First-principles data

| crystal | space group | case | functional | remark | result |
|---|---|---|---|---|---|
| L12 PtNi3 | Pm-3m | Cu substituting for Pt, 1 in 8 | DFT (r2SCAN) | doubtful: the cells may be in different spin or electronic states, so their differences needn't come from the stated change | substitution energy E_sub 0.53 eV |
| CrRh2(010) surface | Cmcm | 20.5 Å film | SevenNet-0 (machine-learned potential) | - | γ_surf 2.24 J/m² |
| TiV3S8 | Immm | - | DFT (r2SCAN) | doubtful: the cell and its end members may not have kept one structure | energy relative to the composition-weighted average of TiS2 and VS2 in their P42/mnm forms 11.38 meV/atom |
| LaYIrGa(010) surface | Amm2 | 10.4 Å film | PET-OMat-S (machine-learned potential) | - | γ_surf 0.80 J/m² |